First-principles data

Compound & System & Theory & Remark & Result \\
\hline
F-passivated 2×1 Si(100) surface with each dimer atom capped by a single F & one impact of a neutral 5 eV Cl atom, incident along the normal, on a line that passes 1.31 Å from Si 2.5 Å below the top and 0.63 Å from Si 3.9 Å below the top, slab at 0 K & PBEsol on r²SCAN geometries & not checked against measurements; one trajectory, not a mean & lasting energy change (of the relaxed slab holding the Cl and whatever left it, at rest, over the untouched slab and the free projectile) -2.48 eV \\
monoclinic HfO2(-111) after fluorination to a coverage of 18.3 F/nm² & one impact of a neutral 25 eV F atom, incident along the normal, on a line that passes 1.14 Å from F 1.0 Å above the top and 1.30 Å from Hf 0.5 Å below the top, slab at 0 K & PBEsol on r²SCAN geometries & not checked against measurements; one trajectory, not a mean & lasting energy change (of the relaxed slab holding the F and whatever left it, at rest, over the untouched slab and the free projectile) -0.92 eV \\